Simulation summary

| compound | space group | functional | result |
|---|---|---|---|
| Cs2Na2SIBr | I4mm | GGA-PBEsol | heat of formation -1.41 eV/atom |
| ZnSiN2 | P3m1 | r²SCAN | lattice parameter a 3.044 Å; c-axis length 5.221 Å; mass per unit volume 4.814 g/cm3; nearest-neighbor distance averaged over all atoms 1.776 Å; shortest bond length from Si to its first coordination sphere 1.644 Å; maximum first-shell bond length around silicon 1.644 Å |